thermal ALD Ru on Ru(10-15), pulse sequence Ru(Cp)2 → O3, doses: 10 Pa for 2 s then 100 Pa for 10 s, with 5 s purges
functional: a mean-field microkinetic model on optB88-vdW//rev-vdW-DF2 (worse than guessing on published processes)
remark: this model missed its lab check; every site acts as a step edge in the model; the precursor already loosens a ligand as it lands; the model has no sink for the precursor's carbon, so any that stays limits growth; no sign that the precursor is stable; saturation is unsure, as dense layers rebuild the surface
highest temperature of the ALD window (scanned from 50 to 400 °C): 400 °C

thermal ALD of Mo on Mo(110) from MoF6, then SiH4, doses: 10 Pa for 2 s then 100 Pa for 10 s, with 5 s purges
functional: a mean-field microkinetic model on RPBE//rev-vdW-DF2 (worse than guessing on published processes)
remark: this model missed its lab check; some by-products' volatility is assumed
highest temperature of the ALD window (scanned from 50 to 400 °C): 400 °C

thermal ALD of rhodium on Rh(111) with RhCp(CO)2 as the precursor and H2 as the co-reactant, doses: 10 Pa for 2 s then 100 Pa for 10 s, with 5 s purges
functional: a mean-field microkinetic model on optB88-vdW//rev-vdW-DF2 (worse than guessing on published processes)
remark: this model missed its lab check; the model has no sink for the precursor's carbon, so any that stays limits growth; no sign that the precursor is stable
highest temperature of the ALD window (scanned from 50 to 400 °C): 400 °C

thermal ALD of Ir on Ir(111) from Ir(acac)3, then O2, then H2, doses: 10 Pa for 2 s then 100 Pa for 10 s then 100 Pa for 10 s, with 5 s purges, acac: acetylacetonate
functional: a mean-field microkinetic model on rev-vdW-DF2 (worse than guessing on published processes)
remark: this model missed its lab check; the model has no sink for the precursor's carbon, so any that stays limits growth; no sign that the precursor is stable; the precursor may go on decomposing, so the real window may end far lower; the film may be impure; near this end, the outcome rests on a by-product's vapour pressure, which is very unsure
highest temperature of the ALD window (scanned from 50 to 400 °C): 325 °C

thermal ALD of RhSi on Si-terminated MnP-type RhSi(011) (axes b < a < c) from RhCp(CO)2, then SiHCl3, then H2, doses: 10 Pa for 2 s then 100 Pa for 10 s then 100 Pa for 10 s, with 5 s purges
functional: a mean-field microkinetic model on r²SCAN+rVV10//rev-vdW-DF2 (worse than guessing on published processes)
remark: this model missed its lab check; the model has no sink for the precursor's carbon, so any that stays limits growth; no sign that the precursor is stable; some by-products' volatility is assumed
highest temperature of the ALD window (scanned from 50 to 400 °C): 375 °C